First-principles data

Formula & Space group & Case & Functional & Result \\
\hline
ReCo2Ge & Fm-3m & on the lattice of MnCo2Ge & r²SCAN-L & net spin moment 1.0 Bohr magnetons per atom \\
NbTa5Mo6 & Immm & 6 GPa & r²SCAN & lattice parameter a 4.511 angstrom; b lattice parameter 6.378 angstrom; lattice constant c 13.54 angstrom; density ρ 13.41 g cm⁻³; mean nearest-neighbour distance 2.760 angstrom; shortest Nb nearest-neighbour distance 2.760 angstrom \\